When the reaction Ge-O-H* + SiH3(NiPr2) → Ge-O-SiH3* + HNiPr2 (next cycle's ligand exchange; following O-H* + GeCl4 → O-GeCl3* + HCl and then O-GeCl3* + H2O → O-GeCl2(OH)* + HCl and then O-GeCl2(OH)* + H2O → O-GeCl(OH)2* + HCl and then O-GeCl(OH)2* + H2O → O-Ge(OH)3* + HCl; the grafted Ge is bonded to one O of the surface) on hydroxylated α-cristobalite SiO2(101) (single silanols, 4.9 OH/nm²) (1.63 nm² cell) is calculated with r2SCAN+rVV10 (remark: this method missed its lab check on barriers; a higher saddle may lie on the way; the saddle covers only a later part of the step), the barrier height relative to the starting point of the path is 0.24 eV, the E(TS) − E(separated reactants) is -0.70 eV and the overall barrier height including desorption, max(Ej − Ei) over all states i and later states j is 0.67 eV.